First-principles data

Task: estimate the r²SCAN molecular dynamics result for one impact of a neutral 50 eV Ar atom on surface-chlorinated monoclinic HfO2(-111), Cl coverage 2.3 terminal + 6.9 bridging per nm² (incident along the normal, aimed at a point 0.1 Å from the highest Hf atom, on a line that passes 0.10 Å from Hf at the top and 1.27 Å from O 1.5 Å below the top, slab at 0 K) (remark: one trajectory, not a mean).
Answer: maximum recoil energy of any Cl target atom 1.73 eV

Q: What does r2SCAN give for an O atom (bonded to 2 In and 1 Ga; 2.60 Å from the defect) at an O vacancy (charge 0; the missing O was bonded to 3 Ga; nearest metals Ga at 1.4 Å, Ga at 1.9 Å, Ga at 2.3 Å, In at 3.4 Å and Ga at 3.7 Å) in amorphous In-Ga oxide (In:Ga = 1:1) (remark: not checked against measurements; a learned potential made the glass; with the core hole its sign may differ)?
A: The ΔE_B(O 1s, initial state) with respect to the pristine-film O average is -0.28 eV and the initial-state O 1s core-level binding energy shift relative to the same atom in the defect-free structure is 0.13 eV.

Task: estimate the RPBE//rev-vdW-DF2 result for Hf(CH3)2Cp2 adsorbed on Si-terminated HfSi(210) (axes b < c < a) (remark: the same calculation in rev-vdW-DF2 missed its lab check).
Answer: E_ads (negative if bound) 0.04 eV and formation energy relative to Hf(s), CH4(g) and H2(g) 12.71 eV

Q: What does r2SCAN give for the Ge_La–Al_La pair in hexagonal La2O3 (space group P-3m1) (charge -1, C1 but nearly Cs symmetry, local vibrational mode: the 2nd highest of 4, mainly a stretch of O-Al) (remark: its lab check passed, but had no case like this)?
A: The harmonic frequency ω is 665 cm-1 and the harmonic vibrational frequency with ¹⁸O substituted for ¹⁶O at an O site 1.79 Å from the defect Al atom is 647 cm-1.

Task: estimate the HSE06 on r²SCAN geometries result for a Zn atom (bonded to 4 O; 2.70 Å from the defect) at an O vacancy holding two H (charge +2; as one H on metal and a hydroxyl; the missing O was bonded to 2 Ga and 1 Zn; nearest metals Zn at 1.7 Å, Ga at 1.8 Å, Ga at 3.1 Å, Ga at 3.3 Å and Ga at 3.3 Å) in amorphous ternary oxide containing gallium and zinc in a mole ratio of 2 to 1 (remark: such values missed their lab check; a learned potential made the glass; includes a lasting rearrangement of the glass; the sign means little, as η is near 1).
Answer: C_Q(⁶⁷Zn) 28.0 MHz

Q: What does HSE06 ΔSCF on r²SCAN geometries give for Tc on Si's site in 4H-SiC (space group P63mc) (4H polytype, charge -1, on the Si site with 4 C at 1.89 to 1.90 Å, atom: C with 3 Si at 1.83 Å and 1 Tc at 2.03 Å, 2.0 Å from the defect) (remark: such values missed their lab check)?
A: The C 1s XPS chemical shift vs. the equivalent site in the defect-free crystal is -1.06 eV and the C 1s BE shift referenced to the mean over C sites in the pristine host is -1.08 eV.

Q: What does LAK on r²SCAN geometries give for an O atom (bonded to 1 Ga and 2 Zn at 1.82 to 1.95 Å) in amorphous ternary oxide containing gallium and zinc in a mole ratio of 1 to 2 (pristine, quenched model 3) (remark: such values missed their lab check; a learned potential made the glass)?
A: The C_Q(¹⁷O) is 5.10 MHz.

Task: estimate the PBEsol result for Co diffusion along the coincidence interface of Cu(111) with C-terminated 3C-SiC(-1-1-1) (13:9 lattice match, 13.9° rotation, strains of -1.4% and -1.4% in SiC) (remark: the same calculation in r2SCAN missed its lab check; an idealized interface).
Answer: energy of substitutional Co relative to the lowest-energy Co configuration there 0.00 eV and energy of substitutional Co paired with an Cu-site vacancy, relative to the lowest-energy Co state there 0.68 eV

Q: What does r²SCAN+rVV10 give for a surface Co atom (bonded to 9 Co, and to N of the adsorbate; 0.2 Å above the adsorbate-free surface's top heavy atom) beside intact adsorbed NH3 on bare Co(0001) (coverage 1.19 per nm²)?
A: The Co-Co bond length (min) is 2.49 Å, the d_max(Co–Co) is 2.52 Å and the Co–N bond length to the adsorbate is 2.09 Å.

Task: estimate the rev-vdW-DF2 result for CH2C(O)CHCCCH(ads) → CH2C(O)CHCC(ads) + CH(ads) on Rh(100).
Answer: d(C–C) at the saddle point for the bond being cleaved 1.85 Å, absolute value of the transition-state imaginary frequency, frozen slab 406 cm-1, q_Bader(ads) at the TS -1.08 e and zero-point energy contribution to the forward activation barrier -0.05 eV

Task: estimate the ωB97M-V/SMD//B3LYP-D4 result for Ge(GeH3)2(OH)-GeH3 as a germanium cluster model, Ge-Ge bond oxidized by H2O2(aq) with NH3(aq) (3 additional explicit waters, 1 M preassociated etchant, alternative (not the lowest) path, one-step oxidation) (remark: this method missed its lab check; ωB97M-V's barriers for Ge and SiGe are far above those from measured etch rates).
Answer: Gibbs free energy of activation ΔG‡ at 25 °C for the greatest climb from the reactants or any previously reached minimum 111.3 kJ mol⁻¹

Task: estimate the PBEsol on r²SCAN geometries result for vacancy-mediated migration of Cr in Zr (space group P6_3/mmc) (substituting for Zr, as a complex with a vacant Zr site) (remark: not checked against measurements).
Answer: activation energy for migration within the (001) plane 0.79 eV, upper bound on the migration barrier for three-dimensional diffusion 0.80 eV, highest saddle-point energy for solute jumps, relative to the most stable solute–vacancy pair 0.79 eV and vacancy–solute binding energy, positive for attraction 0.00 eV

Q: What does DD-PBE0 on HSE06 geometries give for a K_Al center in AlN (charge +1, spin 3/2, about C3v symmetry, nucleus: Al with 4 N at 1.86 to 1.91 Å, 1.91 Å from the atom with the most spin, mean of 3 alike) (remark: a state with opposed spins is lower; the ground state is unsure; the isotropic part lacks core polarization)?
A: The ²⁷Al isotropic hyperfine coupling constant is -7.54 MHz and the b(²⁷Al) = (A_∥ − A_iso)/2 is 0.25 MHz.

Q: What does HSE06//r²SCAN+rVV10 give for the reaction I(g) → I(surface) on initially bare InP(110), after adsorbing 1.4 I per nm² (1.47 nm² cell) (remark: r2SCAN+rVV10 missed its lab check on metals)?
A: The mean reaction energy between zero coverage and this coverage is -1.97 eV.

Q: What does RPBE give for migration of hafnium in the plane of the coincidence interface between Cu(111) and the N-terminated (111) face of TiN (4:3 lattice match, 30° rotation, strains of -2.4% and -2.4% in TiN) (remark: the same calculation in r2SCAN missed its lab check; an idealized interface)?
A: The E_seg relative to the most stable bulk Cu site (negative = bound) is -2.99 eV.

Task: estimate the PBEsol ΔSCF on HSE06 geometries result for a Hf atom (bonded to 6 O at 1.96 to 2.15 Å; 5.2 Å from the defect's centre; 1.3 Å into the amorphous HfO2 from the SiO2/HfO2 interface nearest the channel's lower face) at interstitial H (charge +1; 0.2 Å into the amorphous SiO2 from the SiO2/HfO2 interface nearest the channel's lower face) in a stack of HfO2/SiO2 on a (110)-oriented silicon substrate (remark: atoms' shifts narrowly missed their lab check; one small model of the interface; without the defect, a final state kept from drawing electrons into an empty level; a final state kept from drawing electrons into an empty level; the frozen core made Hf's shifts 21% too large in test molecules).
Answer: ΔE_B(Hf 4f) relative to the same atom in the defect-free system 0.00 eV, Hf 4f chemical shift due to initial-state effects, relative to the same atom in the defect-free system 0.00 eV and final-state relaxation contribution to the Hf 4f BE shift vs. the same atom with no defect 0.00 eV